Computed values

According to rev-vdW-DF2, (1,5-cyclooctadiene)(ethylcyclopentadienyl)iridium adsorbed on bare Ir(111) (coverage 0.63 per nm², intact) (remark: partly dissociated, with a bond stretched by over 18%) has a shortest bond from adsorbate Ir to surface Ir of 2.64 Å.